Simulation summary

We ran HSE06 on InSeO4H [No. 2] and found that its calculated min. direct gap is 5.17 eV and its calculated band gap with SOC is 5.17 eV.
We ran HSE06 on MnFeTiP3O12 [No. 161] and found that its calculated min. direct gap is 3.67 eV.
When Hg3(AsO4)Cl [P213] is calculated with HSE06, the calculated min. direct gap is 3.46 eV, the calculated band gap with SOC is 3.32 eV and the calculated Eg^dir (with SOC) is 3.43 eV.
We ran HSE06 on CaCuTeF [P4/nmm] and found that its calculated min. direct gap is 2.74 eV, its calculated band gap with SOC is 2.52 eV and its calculated Eg^dir (with SOC) is 2.52 eV.
We ran r2SCAN on PuPaCd2O8 [No. 65] and found that its calculated min. direct gap is 1.49 eV and its calculated band gap with SOC is 1.22 eV.
We ran HSE06 on PtNiBi2O8 [No. 10] and found that its calculated min. direct gap is 0.88 eV.
We ran r2SCAN on Ti3Bi3LaO12 [No. 7] and found that its calculated min. direct gap is 2.88 eV and its calculated band gap with SOC is 2.77 eV.
When In2ClF [No. 11] is calculated with HSE06, the calculated min. direct gap is 1.37 eV and the calculated band gap with SOC is 0.41 eV.
When Cu2AgCaF8 [No. 82] is calculated with HSE06, the calculated min. direct gap is 2.39 eV.
When C12H21F2NO3S [P21] is calculated with r²SCAN+rVV10, the calculated min. direct gap is 4.53 eV.
When VHP2O7 [No. 4] is calculated with HSE06, the calculated min. direct gap is 3.18 eV.
We ran HSE06 on Sn5Ni5Nb4 [No. 82] and found that its calculated min. direct gap is 0.92 eV, its calculated band gap with SOC is 0.68 eV and its calculated Eg^dir (with SOC) is 0.84 eV.
When YMnGeO5 [P-1] is calculated with HSE06, the calculated min. direct gap is 3.19 eV.
When SnTiO4 [No. 109] is calculated with GW (G0W0@r²SCAN), the calculated min. direct gap is 3.66 eV, the Z(VBM) is 0.74, the Z(CBM) is 0.75, the calculated band gap with SOC is 3.66 eV and the calculated Eg^dir (with SOC) is 3.66 eV.
When Na3Li3CdCl8 [R-3m] is calculated with r2SCAN, the calculated min. direct gap is 4.87 eV.
We ran HSE06 on Ag3SbSe4 [No. 121] and found that its calculated min. direct gap is 0.51 eV, its calculated band gap with SOC is 0.42 eV and its calculated Eg^dir (with SOC) is 0.42 eV.
When NpBaKO4 [No. 107] is calculated with HSE06, the calculated min. direct gap is 3.22 eV.
We ran HSE06 on Cs4SeF2 [No. 63] and found that its calculated min. direct gap is 2.97 eV and its calculated band gap with SOC is 2.92 eV.
We ran HSE06 on ordered Mg0.5Zn0.5F2 [No. 12] and found that its calculated min. direct gap is 7.55 eV and its calculated band gap with SOC is 7.36 eV.
We ran r²SCAN+rVV10 on SnErKCl6 [No. 149] (remark: 4f levels left out) and found that its calculated min. direct gap is 4.19 eV, its calculated band gap with SOC is 4.02 eV and its calculated Eg^dir (with SOC) is 4.02 eV.
When CNAS (NbAl3Ca3Si2O14) is calculated with GW (G0W0@r²SCAN), the calculated min. direct gap is 6.66 eV, the Z(VBM) is 0.78, the Z(CBM) is 0.80, the calculated band gap with SOC is 6.66 eV and the calculated Eg^dir (with SOC) is 6.66 eV.
When Ba2YScS5 [Cmc21] is calculated with HSE06, the calculated min. direct gap is 2.97 eV and the calculated band gap with SOC is 2.72 eV.
We ran HSE06 on CdSbI [No. 11] and found that its calculated min. direct gap is 0.97 eV, its calculated band gap with SOC is 0.89 eV and its calculated Eg^dir (with SOC) is 0.89 eV.
When K2GeF4 [No. 63] is calculated with HSE06, the calculated min. direct gap is 3.52 eV and the calculated band gap with SOC is 3.36 eV.